Computed values

[HSE06 ΔSCF on r²SCAN geometries] anatase titania, F–Mg complex (F_O–Mg_Ti), charge -1, atom: Ti with 5 O at 1.83 to 2.03 Å and 1 F at 2.07 Å, 2.1 Å from the defect (remark: such values missed their lab check, which had only other elements): core-level Ti 2p binding-energy shift (relative to the perfect crystal) = -0.14 eV
[LAK ΔSCF on r²SCAN geometries] amorphous HfO2 film with TiN(001) top and bottom electrodes and 5.2 × 10¹⁴ cm⁻² of extra oxygen, Ti atom (bonded to 5 N at 2.05 to 2.13 Å; 2.2 Å from the defect's centre; 2.0 Å into the electrode from the electrode's outer plane) at an N vacancy (4.3 Å into the electrode from the electrode's outer plane) in a stack (remark: atoms' shifts narrowly missed their lab check; one small model of the interface; the stack has a lower, rebuilt form; includes a wider rearrangement of the stack): core-level Ti 2p binding-energy shift (relative to the same atom without the defect) = -0.50 eV